Calculations on In7BSe20 (Cm) with HSE06 yield a computed band gap with spin-orbit coupling of 1.78 eV.

Calculations on ordered Sr₆Sn₀.₇₅Si₀.₂₅O₈ (Pm3̄m, #221) with r2SCANh yield a computed band gap with spin-orbit coupling of 3.14 eV, a density of 4.89 g/cm³ and an energy above competing phases of 89 meV/atom.